Formula  Space group  Method  Slope of Eg versus pressure [meV/GPa]  Calculated V(dE_g/dV) [eV]  Calculated V(∂Eg^dir/∂V) [eV]  B [GPa]
tetragonal Ag₃InAl₂Se₆  I4̄, tetragonal  r²SCAN+rVV10  43.0  -2.53  -2.53  58.9